| formula | space group | functional | maximum directional lattice thermal conductivity κ_lat at T = 300 K with the HSE06 hybrid functional [W m⁻¹ K⁻¹] |
|---|---|---|---|
| triclinic LaBaTlSi3O9 | P-1 | HSE06 | 1.16 |